Simulation summary

1. the fourth transition state in the aqueous cleavage of the Sc-O bond of ScF2(H2O)-OSc(OH)2(H2O) (a cluster model of Sc2O3) by H2O2 (keeping its O-O bond), 3 further explicit waters, etchant at 1 mol/L, a path on which the metal first binds the new group; at this point: Sc-O breaks: ωB97M-V/SMD//B3LYP-D4 WBI(Sc–O_leaving) 0.07, intrinsic atomic orbital partial charge on the central scandium atom 1.46 e, leaving-oxygen IAO charge -0.84 e